{"formula": "Ta₂PdSe₄", "sg": "P3̄m1, no. 164", "xc": "the learned potential PET-MAD, at its own relaxed structure and not DFT's", "volume, as a learned potential alone relaxes it [Å³ per atom]": 20.62, "formation energy, as a learned potential alone relaxes it [eV per atom]": -0.732, "energy above rivals, as a learned potential alone relaxes it [meV per atom]": 105}
{"formula": "AcLa₄", "sg": "R3̄m, no. 166", "xc": "r2SCAN+rVV10", "volume [Å³ per atom]": 37.6}
{"formula": "3R-AlCuO₂", "xc": "vdW-DF-cx", "energy of formation [eV per atom]": -2.18}
{"formula": "Tl₈B₂Se₆BrCl", "sg": "Amm2, no. 38", "xc": "DD-r2SCANH with spin-orbit coupling", "calculated band gap [eV]": 2.15}
{"formula": "MgMoB3", "sg": "Cmcm", "xc": "r²SCAN", "density [g/cm³]": 5.29, "cohesive energy [eV/atom]": 5.47, "states at Fermi level [per eV per atom]": 0.241}
{"formula": "CuNaF₄", "sg": "I4/mcm, no. 140", "xc": "HSE06", "calculated band gap [eV]": 3.94}
{"formula": "Ca2BeI4Br2", "sg": "Cm", "xc": "r2SCAN+rVV10", "net moment [μB per atom]": 0.00}
{"formula": "Zn₃MgO₄", "sg": "P3m1, no. 156", "xc": "a calculation of effective masses (r2SCAN on HSE06's structure, without spin-orbit coupling)", "mean hole mass in r2SCAN [mₑ]": 2.12, "density-of-states mass of the electrons [mₑ]": 0.25, "electron mass in the lightest direction [mₑ]": 0.25, "electron mass in the heaviest direction [mₑ]": 0.27, "electrons' distance to the next band at their edge [eV]": 2.43, "density-of-states mass of the holes [mₑ]": 4.53}
{"formula": "SnHg₃F₆", "sg": "R3̄, no. 148", "xc": "an independent-particle absorption spectrum (r2SCAN+rVV10, shifted to HSE06's gap)", "birefringence at 589 nm": 0.997, "refractive index at 589 nm": 2.25, "calculated height of the onset of absorption above the band gap [eV]": 0.47}
{"formula": "Ga₂BaSiSe₆", "sg": "P1, no. 1", "xc": "r²SCAN", "net moment [μB per atom]": 0.00}
{"formula": "ZrSb₂", "sg": "P4/nmm, no. 129", "xc": "r2SCAN+rVV10, for the best-conducting or the mean polarisation", "energy of the lowest plasmon for the best-conducting or the mean polarisation [eV]": 16.66}
{"formula": "NiLuSi₂", "sg": "Cmcm, no. 63", "xc": "r2SCAN, from the optical spectrum", "plasma energy of the free electrons [eV]": 4.95}
{"formula": "wulfenite (MoPbO₄)", "xc": "r2SCAN+rVV10", "net moment [μB per atom]": 0.00}
{"formula": "TcW₄Ti₂", "sg": "I4/mmm, no. 139", "xc": "PBEsol", "resistivity at 300 K [μΩ cm]": 8.1}
{"formula": "CaLi₂SiO₄", "sg": "I4̄2m, no. 121", "xc": "r2SCAN+rVV10", "asymmetry η of the gradient at Li": 0.00, "quadrupole coupling of ⁷Li [MHz]": 0.286}
{"formula": "LiSbBr4", "sg": "Pnna", "xc": "r2SCAN+rVV10", "volume [Å³ per atom]": 31.5}